HSE06 run on 4H-silicon carbide, carbon-site oxygen complexed with silicon-site scandium (OC–ScSi), 4H polytype, charge 0, spin 1/2, on the hexagonal site of C and the quasi-cubic site of Si, about C1 symmetry, nucleus: Si with 3 C at 1.86 to 1.87 Å, with the most spin (remark: the isotropic part lacks core polarization) finished: ²⁹Si A-tensor principal component of least magnitude = -276 MHz, intermediate-magnitude principal value of the ²⁹Si hyperfine tensor = -278 MHz, largest-magnitude principal value of the ²⁹Si hyperfine tensor = -456 MHz